Calculated properties

transition-state theory on rev-vdW-DF2//r2SCAN+rVV10 gives bis(ethylcyclopentadienyl)ruthenium adsorbed on a full inhibitor layer of ethanethiol (bound by EtSH → C2H5S* + ½ H2; 5.0 per nm²) on bare TiN(100) surface (1.78 nm² cell, gas at 10 Pa) (remark: not checked against measurements; with estimated vibrations) a log10 of the equilibrium fractional coverage by the intact molecule, ignoring reactions (250 °C) of -10.0.
transition-state theory on HSE06-D3(BJ)//r2SCAN+rVV10 gives H2 adsorbed on methylated amorphous SiO2 (a model of SiOCH), with 2.8 Si-CH3 and 1.4 OH per nm², carrying the product of O-H* + Mo(MeCp)(CO)2(NO) → O-Mo(CO)2(NO)* + MeCpH (1.45 nm² cell, gas at 10 Pa) (remark: not checked against measurements; one patch of a glass that a learned potential made; the slab may have a lower form) a log10 of the equilibrium fractional coverage by the intact molecule, ignoring reactions (250 °C) of -9.7.
transition-state theory on ωB97M-V//r2SCAN+rVV10 predicts that MoO2Cl2 adsorbed on a-HfO₂ with 6.7 F/nm² (1.19 nm² cell, gas at 10 Pa) (remark: not checked against measurements; includes a rearrangement of the surface; one patch of a glass that a learned potential made; the slab has a lower form) has a log10 of the equilibrium fractional coverage by the intact molecule, ignoring reactions (250 °C) of -1.6.